Simulation summary

amorphous-phase In2O3, O atom (neighbours In at 2.04 Å (which has 4 O), In at 2.22 Å (6 O), In at 2.29 Å (6 O), In at 2.42 Å (6 O); 3.42 Å from the defect) at an O vacancy (charge +1; the missing O was bonded to 4 In; nearest metals In at 2.0 Å, In at 2.2 Å, In at 2.3 Å, In at 2.7 Å and In at 3.4 Å) by DFT-r2SCAN (remark: not checked against measurements; a learned potential made the glass; it may ionize in a larger cell; this form is never the stable one in HSE06) → ¹⁷O Fermi contact term -21.0 MHz, ¹⁷O hyperfine coupling Axx (smallest-magnitude principal value) -14.4 MHz, principal ¹⁷O hyperfine coupling constant of intermediate magnitude -14.6 MHz, ¹⁷O hyperfine principal value (largest in magnitude) -34.0 MHz
amorphous indium zinc oxide with an atomic In:Zn ratio of 1:1, O atom (bonded to 3 In and 1 Zn; 3.40 Å from the defect) at interstitial H (charge -1; as a hydroxyl; nearest metals In at 2.6 Å, In at 2.6 Å, Zn at 2.7 Å, In at 2.7 Å and In at 2.9 Å) by DFT-r2SCAN (remark: not checked against measurements; a learned potential made the glass; it may ionize in a larger cell; metals trap two of the electrons, and in HSE06 such forms are almost never as stable as charge +1; without the cell's charged background, about 0.2 eV higher per unit of positive charge; with the core hole its sign may differ) → ΔEB(O 1s, initial state) with respect to the pristine-film O average -0.06 eV, initial-state O 1s core-level binding energy shift relative to the same atom in the defect-free structure 0.00 eV
Mn adatom on free-standing monovacancy graphene (one C atom missing) by rev-vdW-DF2 on r²SCAN+rVV10 geometries (remark: the same calculation in r2SCAN+rVV10 missed its lab check) → binding energy at the most stable site, relative to the free atom (positive = bound) 6.20 eV, ETS (through-sheet penetration, free atom = 0) -3.41 eV, energy relative to an adatom on the pristine sheet at its deepest site -6.00 eV, transition-state energy of through-layer migration, adatom on the pristine layer as reference -3.21 eV
amorphous SiO2 with 4.1 OH/nm², reaction O-H* + Ru(chd)(CO)3 → O-Ru(CO)3(chd·H)* (Ru(chd)(CO)3 = tricarbonyl(1,3-cyclohexadiene)ruthenium) at a full inhibitor layer of trimethoxy(propyl)silane (bound by Si(nPr)(OMe)3 + H* → SiC5H13O2* + CH4O; 2.8 per nm²), 1.45 nm² cell, gas at 10 Pa by transition-state theory on r²SCAN+rVV10 (remark: not checked against measurements; from a constrained structure, not a true saddle; one patch of a glass that a learned potential made; the slab has a lower form; with estimated vibrations) → log10 of the attempt frequency for reaction from the adsorbed state in s⁻¹ at 250 °C 12.5, log10[k(250 °C)/s⁻¹] for the adsorbed precursor state reacting -41.8
amorphous InGaZnO4 with a low mass density of 5.24 g cm⁻³, O atom (bonded to 1 In and 2 Zn; to 2 In and 1 Zn without the defect; 2.63 Å from the defect) at an O vacancy holding one H (charge +1; as H on metal; the missing O was bonded to 1 In, 1 Ga and 1 Zn; nearest metals In at 2.1 Å, Zn at 2.4 Å, Ga at 3.3 Å, In at 3.5 Å and Zn at 3.7 Å) by DFT-r2SCAN (remark: such values missed their lab check; a learned potential made the glass; includes a lasting rearrangement of the glass; the sign means little, as η is near 1) → oxygen-17 quadrupolar coupling C_Q 4.19 MHz, quadrupole asymmetry parameter η 0.99
interstitial H in amorphous In-Ga-Zn oxide (In:Ga:Zn = 4:1:1), mean over sites by DFT-HSE06 (remark: a learned potential made the glass; not checked against measurements; leaves out levels buried in the valence band, so may be too shallow; some of its traps are shallow in r2SCAN, and may ionise in a larger cell) → filled Kohn-Sham defect level relative to the conduction band minimum (charge -1, as a hydroxyl beside two trapped electrons) -0.66 eV
gaseous Rh(OH), name: hydroxorhodium by ωB97M-V without VV10//ωB97X-D3(BJ) (remark: not checked against measurements) → electronic contribution to the mean static polarizability 5.57 Å^3
elementary reaction Ta(NH)Br2* + H* → Ta(NH)Br* + HBr* on ε-TaN(10-11) with N termination by r²SCAN+rVV10//rev-vdW-DF2 (remark: this method puts whole depositions too far uphill) → energy of reaction with all species adsorbed separately 2.76 eV
orthorhombic NbPS in Immm, #71, r2SCAN structure, axes a < b < c by DFT-HSE06 → ρ₀λ product along a (constant mean free path approximation) 22.3 ×10⁻¹⁶ Ω m², ρ₀λ product along b (constant mean free path approximation) 21.5 ×10⁻¹⁶ Ω m², resistivity–mean free path product for transport along c, constant-λ approximation 79.0 ×10⁻¹⁶ Ω m², ρλ product (constant mean free path, from the direction-averaged conductivity) 28.8 ×10⁻¹⁶ Ω m²
one Pd atom on free-standing monolayer 1T-HfS2 with two S vacancies, one in each face and as close as they can be, at the transition state for passing through by r²SCAN+rVV10 (remark: the spin state depends on the k-mesh) → Pd magnetic moment (Hirshfeld) 0.00 μB, total magnetisation 0 μB
amorphous Si3N4 with 4.3 NH2 and 4.3 NH per nm², Hf atom (in C6H18HfN3; bonded to 3 N, and to 2 N of the surface) of the adsorbed product of the step N-H* + Hf(NMe2)4 → N-Hf(NMe2)3* + HNMe2, coverage 0.86 per nm² by HSE06 ΔSCF on r²SCAN+rVV10 geometries (remark: not checked against measurements; one small patch, and a learned potential made the glass; the surface is metastable, as it has a lower form; the product may have lower forms; less sure for a transition metal in a compound) → change in hafnium 4f7/2 binding energy from Hf bound to 4 N in tetrakis(dimethylamino)hafnium gas -0.43 eV
monoclinic HfZrO4 in Pc, #7, Pd in an interstitial position (Pd(i)), an ordered alloy, in the lowest form on its migration path by DFT-PBEsol (remark: a rival form or path lies close; not checked against measurements) → P_min (q = 0), lowest principal value of the elastic dipole tensor Pij (P > 0 for expansion) 10.4 eV, intermediate eigenvalue of the elastic dipole tensor in charge state 0 (positive for lattice expansion) 19.2 eV, highest principal component of the elastic dipole tensor, P_max (charge state 0, positive for expansion of the host) 27.8 eV